First-principles data

DD-r²SCANH with spin-orbit coupling gives CsHI2 in I4/mcm, #140 an E_g^dir − E_g (DD-r2SCANH) of 0.14 eV.
DD-r²SCANH with spin-orbit coupling predicts that KAu3S2 in P-3m1, #164 has an E_g^dir − E_g (DD-r2SCANH) of 0.51 eV.
DD-r²SCANH with spin-orbit coupling gives BaPbW2O8 in P2, #3 an E_g^dir − E_g (DD-r2SCANH) of 0.20 eV.
DD-r²SCANH with spin-orbit coupling gives CuScS2 in Pnma, #62 an E_g^dir − E_g (DD-r2SCANH) of 0.22 eV.
DD-r²SCANH with spin-orbit coupling gives Cd2SbI in P-4m2, #115 an E_g^dir − E_g (DD-r2SCANH) of 0.00 eV.
DD-r²SCANH with spin-orbit coupling gives NaSr2SbS4 in Cm, #8 an E_g^dir − E_g (DD-r2SCANH) of 0.00 eV.
DD-r²SCANH with spin-orbit coupling gives cesium tribromide in Pnma, #62 an E_g^dir − E_g (DD-r2SCANH) of 0.07 eV.
DD-r²SCANH with spin-orbit coupling gives RaBiO2Br in I41/amd, #141 an E_g^dir − E_g (DD-r2SCANH) of 0.00 eV.